compound  space group  theory  result
yttrium palladium arsenide (YPdAs)  P-62m  r2SCAN  density 7.73 g/cm³; energy above competing phases 13 meV/atom; cohesive energy 4.99 eV/atom; states at Fermi level 0.11 per eV per atom
MgFe4Al8  I4/mmm  r2SCAN  energy of formation -0.20 eV per atom